Calculated properties

According to r2SCAN, L10 PdAu [P4/mmm, tetragonal] has a calculated density of 15.54 g/cm^3 and a mean nearest-neighbour (NN) spacing of 2.840 Å.